When Ti(OMe)4 adsorbed on bare C54-TiSi2(001) (coverage 0.64 per nm², intact) is calculated with r2SCAN+rVV10 (remark: the thin slab distorts; the surface is metastable, as it has a lower form; a bond of the surface opens), the substrate deformation energy E_def,sub is 1.25 eV, the ΔE_def of the adsorbate is 3.42 eV, the interaction energy (E_int) of the distorted fragments, adsorbate and surface is -8.54 eV and the nonlocal dispersion contribution to the adsorption energy is -0.69 eV.
When an isolated pair of neutral Ca and Cs atoms (lowest electronic state found) is calculated with scalar-relativistic r2SCAN, the energy separation of the two lowest-lying electronic configurations found at an internuclear distance of 3.5 Å is 0.17 eV, the energy separation of the two lowest-lying electronic configurations found at an internuclear distance of 3.75 Å is 0.03 eV and the energy separation of the two lowest-lying electronic configurations found at an internuclear distance of 4 Å is 0.20 eV.
We ran PBEsol ΔSCF on r2SCAN+rVV10 geometries on a Cl atom (bonded to Mo, and to Ru of the surface) of intact adsorbed MoOCl4 on bare RuAl(110) (coverage 1.00 per nm²) (remark: not checked against measurements; at best metastable, as a reacted form is lower) and found that its ΔBE(Cl 2p3/2) vs. Cl bonded to Mo in MoOCl₄(g) (adsorbate-free surface work function Φ added) is -2.56 eV.
We ran rev-vdW-DF2//r2SCAN+rVV10 on (cyclopentadienyl)trimethoxohafnium adsorbed on a full inhibitor layer of aniline (bound by aniline → C6H6N* + ½ H2; 1.9 per nm²) on bare Ru(0001) (1.57 nm² cell) (remark: not checked against measurements) and found that its ΔE_ads for the molecularly adsorbed state (negative = stable) is -0.80 eV.
We ran r2SCAN+rVV10 on dicobalt hexacarbonyl tert-butylacetylene adsorbed on bare monoclinic ZrO2(-111) (coverage 0.75 per nm², intact) (remark: not checked against measurements; at best metastable, as a reacted form is lower in r2SCAN+rVV10) and found that its energy of adsorption, negative when adsorption is favorable is -1.84 eV.
When a Zn atom (bonded to 4 O; 3.16 Å from the defect) at interstitial H (charge -1; as H on metal; nearest metals In at 1.8 Å, In at 2.0 Å, Ga at 2.8 Å, In at 3.1 Å and Zn at 3.2 Å) in In-Ga-Zn oxide (amorphous, 2:2:1 metal atomic ratio) is calculated with HSE06 on r2SCAN geometries (remark: such values missed their lab check; a learned potential made the glass; usually not the lowest form at this charge), the C_Q(⁶⁷Zn) is 29.4 MHz.
We ran r2SCAN + Boltzmann transport with a constant mean free path on HfGe2 [Cmcm] (r2SCAN structure, axes c < a < b) (remark: this method missed its lab check; so anisotropic that a polycrystal's value can lie far from the mean) and found that its apparent Hall density at T = 295 K based on the magnitude of the average RH is 0.304 ×10²² cm⁻³ and its Hall mobility per nanometre of carrier mean free path (T = 295 K) is 9.27 cm²/(V s).
When an inhibitor layer of aniline (bound by aniline + OH* → C6H6N* + H2O) on amorphous Ta₂O₅ surface with an OH density of 4.7 nm⁻² (1.27 nm² cell) is calculated with HSE06-D3(BJ)//r2SCAN+rVV10 (remark: r2SCAN+rVV10 missed its lab check on layers' densities and losses; one patch of a glass that a learned potential made; the full layer is unfavourable at 200 °C and 100 Pa; the slab has a lower form), the maximum coverage before sites run out or added molecules gain over 0.5 eV less than the first is 3.9 molecules per nm².
When a superlattice of alternating rutile TiO₂ and HfO₂ layers in the (100) orientation (2 and 1 cation planes in turn, stress-free, space group Pnn2, the ideal rutile cell's axes, single domain at 0 K and fixed strain) is calculated with LDA (remark: the same calculation in r2SCAN+rVV10 missed its lab check; the rutile cell can't hold a distortion that may lower it; the cell is polar, so this may be a frozen ferroelectric's response; undoped rutile TiO2 comes out much too soft), the effective dielectric permittivity across the layers for a field swing of ±1 MV/cm is 52.8, the field-induced out-of-plane polarization at 1 MV/cm is 4.59 μC/cm² and the capacitive energy density with an electric field of 1 MV/cm across the layers is 2.28 J/cm³.
We ran r2SCAN on interstitial Cl in a stack of orthorhombic Hf0.5Zr0.5O2 between TiN(111) electrodes with 5.6 more O per nm² (1.5 Å from the electrode's outer plane at interface 1, 6.3×10¹³ per cm²) (remark: one site in one model; the defect moves or rebonds away from this site; the oxide holds a little charge at the Fermi level; only its sign was checked against measurements) and found that its electron Schottky barrier shift (positive if the effective work function rises) is -0.06 eV.
We ran DD-r2SCAN on Hg incorporated on the Al sublattice in AlN (net spin 1 μB at charge 0 and 0 μB at charge -1) (remark: such values missed their lab check) and found that its reorganization energy in charge state 0, from the optimized geometry of charge state -1 is 0.61 eV, its Huang–Rhys factor S for relaxation in charge state 0 from the geometry of charge state -1 is 18, its effective phonon energy ħΩ in charge state 0, along the 0/-1 configuration coordinate is 26 meV, its reorganization energy in charge state -1, from the optimized geometry of charge state 0 is 0.66 eV, its Huang–Rhys factor S for relaxation in charge state -1 from the geometry of charge state 0 is 18 and its effective phonon energy ħΩ in charge state -1, along the 0/-1 configuration coordinate is 28 meV.
We ran r2SCAN+rVV10 on tetragonal ZrO₂ in P42/nmc with Gd at 3.12% and Ga at 3.12% of the cation sites and O vacancies at 1.56% of the O sites for charge neutrality (stress-free, one quasi-random Zr30GdGaO63 cell) (remark: this method missed its lab check) and found that its εr^S (static, mean) is 41.1, its ε_min^S (static, smallest principal value) is 19.8, its intermediate principal static dielectric constant at constant strain is 50.2 and its greatest principal value of the static relative permittivity tensor at zero strain change is 53.2.